Calculations on the etch step (*O)SiF3 + CH3F(g) → *OCH3 + SiF4(g) (CH3F breaking the last Si-O back bond; once the site has reacted with 2 HF) on crystalline SiO2 in the α-cristobalite form, (101) face, with 4.9 F atoms/nm² (1.63 nm² cell) with r2SCAN+rVV10 yield a Si-F distance at the transition state (a bond that the reaction forms) of 1.65 Å, a O-C distance at the transition state (a bond that the reaction forms) of 2.36 Å, a F-C distance at the transition state (a bond that the reaction breaks) of 2.13 Å, a Si-O distance at the transition state (a bond that the reaction breaks) of 1.82 Å and a lower bound on the transition state's imaginary frequency of 398 cm-1. With rev-vdW-DF2, we obtain for Ru(0001): cyclo[CH2CH2CH2CH2CH2CH2CH2CH2]* → cyclo[CH2CH2CH2CH2CH2CH2CH2CH]* + H* (remark: not checked against measurements) a reaction energy (each species adsorbed separately) of -0.15 eV. Calculations on a Ga atom (neighbours O at 1.90, 1.91 and 2.01 Å; nearest metal Ga at 2.71 Å; 3.34 Å from the defect) with the most spin in its sphere at an O vacancy (charge +1; the missing O was bonded to 2 Ga and 1 Zn; nearest metals Ga at 1.1 Å, Zn at 2.1 Å, Ga at 2.8 Å, Ga at 3.0 Å and Ga at 3.2 Å) in InGaZnO4 in the amorphous state with LAK on r2SCAN geometries (remark: not checked against measurements; a learned potential made the glass; the isotropic part lacks core polarization; this form is never the stable one in HSE06) yield an isotropic ⁶⁹Ga hyperfine coupling of 4725 MHz, a principal ⁶⁹Ga hyperfine value (smallest in size) of 4643 MHz, a principal ⁶⁹Ga hyperfine value (middle in size) of 4647 MHz and a principal ⁶⁹Ga hyperfine value (largest in size) of 4886 MHz. Calculations on the reaction CH2C(O)CHC(CH)O* + O* → CH2C(O)CHC(C)O* + OH* on Mo(321) with RPBE//rev-vdW-DF2 yield an activation barrier from the separately adsorbed reactants of 1.17 eV. Calculations on an O atom (of a hydroxyl; neighbours Ga at 1.97 Å (which has 5 O), Zn at 2.04 Å (5 O); H at 0.974 Å; 0.97 Å from the defect) at interstitial H (charge -1; as a hydroxyl; nearest metals Ga at 2.4 Å, Zn at 2.4 Å, Ga at 2.7 Å, Ga at 2.8 Å and Ga at 2.8 Å) in amorphous Ga-Zn oxide (Ga:Zn = 1:1) with HSE06 on r2SCAN geometries (remark: such values missed their lab check; a learned potential made the glass; metals trap two of the electrons, and in HSE06 such forms are almost never as stable as charge +1; includes a lasting rearrangement of the glass) yield a quadrupole coupling C_Q of ¹⁷O of 6.69 MHz and a field-gradient asymmetry η of 0.63. Calculations on an m-ZrO2 (100) slab in vacuum (P21/c, 6 cation layers) (with 2 HF taken up on each face per 28 Å² cell) with r2SCAN+rVV10 (remark: not checked against measurements) yield a mean bond length in cation layer 1 (counted from the surface, mean of both faces) of 2.121 Å, a mean bond length in cation layer 2 (counted from the surface, mean of both faces) of 2.146 Å and a mean bond length in cation layer 3 (counted from the surface, mean of both faces) of 2.144 Å. With PW6B95-D3(BJ)//ωB97X-D3(BJ), we obtain for the gas-phase adduct of ScCl3 with SiH2Cl2 preceding the silylation step that forms Sc(SiHCl2)Cl2 and HCl (singlet) (remark: not checked against measurements) an enthalpy at 298 K relative to the separated reactants of -67.0 kJ/mol. With r2SCAN, we obtain for an O atom (bonded to 4 In; 3.37 Å from the defect) at an O vacancy (charge +2; the missing O was bonded to 3 In; nearest metals In at 2.2 Å, In at 2.4 Å, In at 2.6 Å, In at 3.2 Å and In at 3.6 Å) in In2O3 in the amorphous state (remark: such values missed their lab check; a learned potential made the glass) a quadrupole coupling C_Q of ¹⁷O of -1.65 MHz and a field-gradient asymmetry η of 0.62.